Calculated properties

Within r²SCAN+rVV10, against HSE06's band edges, a Sn substitutional on Sb in rhombohedral IrSbO3 [No. 148] is found to have an energy of the defect's acceptor level (E_VBM = 0) of 0.19 eV, an ionisation energy of the defect's deepest level with respect to the closer band edge of 0.19 eV, an acceptor PL peak energy of 1.76 eV and a classical energy barrier to non-radiative capture at the defect of 9.82 eV.
Within r²SCAN+rVV10, against HSE06's band edges, a Sn substitutional on Sb in monoclinic ordered K0.5Na0.5SbS2 [No. 5] is found to have an energy of the defect's acceptor level (E_VBM = 0) of 0.62 eV and an ionisation energy of the defect's deepest level with respect to the closer band edge of 0.62 eV.
Within a hydrogen-like model (on r²SCAN+rVV10's band mass), a Cd substitutional on In in monoclinic InGa2Te3 [No. 12] (remark: a hydrogen-like estimate) is found to have an energy of the defect's acceptor level (E_VBM = 0) of 0.17 eV and an ionisation energy of the defect's deepest level with respect to the closer band edge of 0.17 eV.
A N substitutional on O in monoclinic Sn2Ta2O7 [No. 15] was studied in r²SCAN+rVV10, against HSE06's band edges, where its energy of the defect's acceptor level (E_VBM = 0) equals 0.74 eV and its ionisation energy of the defect's deepest level with respect to the closer band edge equals 0.74 eV.
Within r²SCAN, against HSE06's band edges, a P substitutional on S in monoclinic LiZn2Al2AsS4 [No. 5] is found to have an energy of the defect's acceptor level (E_VBM = 0) of 1.34 eV, an ionisation energy of the defect's deepest level with respect to the closer band edge of 1.34 eV, an acceptor PL peak energy of 1.80 eV and a classical energy barrier to non-radiative capture at the defect of 1.70 eV.
A Li substitutional on Be in tetragonal Be2AsI [No. 122] was studied in r²SCAN, against HSE06's band edges, where its energy of the defect's acceptor level (E_VBM = 0) equals 0.85 eV, its ionisation energy of the defect's deepest level with respect to the closer band edge equals 0.85 eV, its defect emission peak energy equals 1.29 eV and its classical energy barrier to non-radiative capture at the defect equals 1.05 eV.
A Ge substitutional on As in triclinic KAlAs2S5 [No. 1] was studied in r²SCAN, against HSE06's band edges, where its energy of the defect's acceptor level (E_VBM = 0) equals 1.37 eV and its ionisation energy of the defect's deepest level with respect to the closer band edge equals 1.24 eV.
A Ca substitutional on Y in triclinic Na2Y14RhO14I14Br5 [No. 2] was studied in r²SCAN, against HSE06's band edges, where its energy of the defect's acceptor level (E_VBM = 0) equals 0.46 eV, its ionisation energy of the defect's deepest level with respect to the closer band edge equals 0.46 eV, its acceptor PL peak energy equals 1.34 eV and its classical energy barrier to non-radiative capture at the defect equals 1.51 eV.
Within r²SCAN, against HSE06's band edges, a C substitutional on N in orthorhombic ordered Ga0.25Al0.75N [No. 31] is found to have an energy of the defect's acceptor level (E_VBM = 0) of 1.82 eV, an ionisation energy of the defect's deepest level with respect to the closer band edge of 1.82 eV, an acceptor PL peak energy of 2.50 eV and a classical energy barrier to non-radiative capture at the defect of 2.39 eV.
Te on I's site in CuI [P-3m1] was studied in r²SCAN+rVV10, against HSE06's band edges, where its energy of the defect's acceptor level (E_VBM = 0) equals 1.23 eV, its ionisation energy of the defect's deepest level with respect to the closer band edge equals 1.23 eV, its acceptor PL peak energy equals 1.58 eV and its classical energy barrier to non-radiative capture at the defect equals 4.52 eV.
A P substitutional on S in rhombohedral Na2Li2Zn3S5 [No. 160] was studied in r²SCAN, against HSE06's band edges, where its energy of the defect's acceptor level (E_VBM = 0) equals 0.90 eV, its ionisation energy of the defect's deepest level with respect to the closer band edge equals 0.90 eV and its classical energy barrier to non-radiative capture at the defect equals 1.64 eV.
A Ge substitutional on As in triclinic SbAs2I9 [No. 1] was studied in r²SCAN+rVV10, against HSE06's band edges, where its energy of the defect's acceptor level (E_VBM = 0) equals 0.64 eV, its ionisation energy of the defect's deepest level with respect to the closer band edge equals 0.64 eV, its acceptor PL peak energy equals 1.53 eV and its classical energy barrier to non-radiative capture at the defect equals 1.60 eV.
Li on Zn's site in K2Zn6O7 [P42/mnm] was studied in r²SCAN+rVV10, against HSE06's band edges, where its energy of the defect's acceptor level (E_VBM = 0) equals 1.14 eV and its ionisation energy of the defect's deepest level with respect to the closer band edge equals 1.14 eV.
A Be substitutional on B in chalcopyrite CuBS2 was studied in a hydrogen-like model (on r²SCAN+rVV10's band mass) (remark: a hydrogen-like estimate), where its energy of the defect's acceptor level (E_VBM = 0) equals 0.12 eV and its ionisation energy of the defect's deepest level with respect to the closer band edge equals 0.12 eV.
Within r²SCAN, against HSE06's band edges, a Na substitutional on Ca in cubic K3Ca12Bi4Se3I3Br6 [No. 223] is found to have an energy of the defect's acceptor level (E_VBM = 0) of 0.37 eV, an ionisation energy of the defect's deepest level with respect to the closer band edge of 0.37 eV, an acceptor PL peak energy of 1.44 eV and a classical energy barrier to non-radiative capture at the defect of 1.16 eV.
A Na substitutional on Sr in monoclinic SrSiN2 [No. 14] was studied in r²SCAN, against HSE06's band edges, where its energy of the defect's acceptor level (E_VBM = 0) equals 0.46 eV and its ionisation energy of the defect's deepest level with respect to the closer band edge equals 0.46 eV.
Rb on Sr's site in SrSiP2 [I-42d] was studied in a hydrogen-like model (on r²SCAN's band mass) (remark: a hydrogen-like estimate), where its energy of the defect's acceptor level (E_VBM = 0) equals 0.03 eV and its ionisation energy of the defect's deepest level with respect to the closer band edge equals 0.03 eV.
Within r²SCAN+rVV10, against HSE06's band edges, a Ge substitutional on As in wurtzite aluminium arsenide is found to have an energy of the defect's acceptor level (E_VBM = 0) of 0.25 eV, an ionisation energy of the defect's deepest level with respect to the closer band edge of 0.25 eV, an acceptor PL peak energy of 2.00 eV and a classical energy barrier to non-radiative capture at the defect of 7.01 eV.
An As substitutional on Se in orthorhombic CsZnScSe3 [No. 63] was studied in r²SCAN, against HSE06's band edges, where its energy of the defect's acceptor level (E_VBM = 0) equals 0.70 eV, its acceptor PL peak energy equals 1.39 eV and its classical energy barrier to non-radiative capture at the defect equals 0.88 eV.
Within r²SCAN+rVV10, against HSE06's band edges, N on O's site in SiOSe3 [P31] is found to have an energy of the defect's acceptor level (E_VBM = 0) of 0.82 eV, an ionisation energy of the defect's deepest level with respect to the closer band edge of 0.82 eV, an acceptor PL peak energy of 1.55 eV and a classical energy barrier to non-radiative capture at the defect of 1.76 eV.
A C substitutional on N in cubic boron nitride [No. 216] was studied in r²SCAN+rVV10, against HSE06's band edges, where its energy of the defect's acceptor level (E_VBM = 0) equals 1.29 eV and its depth of the deepest carbon defect level equals 1.29 eV.
The Ru interstitial in α-hafnium molybdate was studied in r²SCAN+rVV10, against HSE06's band edges, where its energy of the defect's acceptor level (E_VBM = 0) equals 4.33 eV and its ionisation energy of the defect's deepest level with respect to the closer band edge equals 2.12 eV.